First-principles data

## α-cristobalite SiO2(101) with 4.9 Cl per nm², reaction HfCl4 → HfCl3* + Cl* (opening one of the surface's Si-O bonds), 1.63 nm² cell, gas at 10 Pa
transition-state theory on rev-vdW-DF2//r²SCAN+rVV10 results
remark: this method missed its lab check on sticking probabilities; the product can fall back, so it assumes a further step that takes 1 s
lg(r_net / s⁻¹) per site, competing pathways excluded, T = 150 °C: -33.4
lg(r_net / s⁻¹) per site, competing pathways excluded, T = 250 °C: -29.5
lg(r_net / s⁻¹) per site, competing pathways excluded, T = 350 °C: -26.8
lg(r_net / s⁻¹) per site, competing pathways excluded, T = 450 °C: -24.9